Simulation summary

| Crystal | Space group | System | measured | Theory | Theoretical width of the largest electronic gap close to EF [eV] | Theoretical highest occupied to lowest unoccupied eigenvalue gap [eV] |
|---|---|---|---|---|---|---|
| La3O3Se | R-3 | - | - | PBEsol | 2.279 | 0.076 |
| BFS | P21/m | - | - | DD-r2SCANH | 5.374 | 5.374 |
| chalcopyrite CdSnAs2 | I-42d | Si substituting for Sn, 1 in 10 | undoped CdSnAs2 (chalcopyrite, I-42d): band gap 0.26 eV (298 K) | HSE06 | 0.437 | 0.437 |
| Al7As6P | Cm | silicon on the arsenic site (site 6 of 6), 1 in 18 | - | HSE06 | 1.722 | 0.000 |